Simulation summary

Q: What does PW91 give for a freestanding sheet of ordered TiSnS2Te0.5Se1.5 (remark: doubtful: it includes the strain energy of another functional's geometry)?
A: The mixing energy relative to isostructural TiSnS2Se2 and TiSnS2Te2 sheets is 2.818 meV atom⁻¹.